DFT results

ZrHfO4 [No. 115] by MACE-MPA-0+D3(BJ) (machine-learned potential) -> average volume per atom 11.3 A^3/atom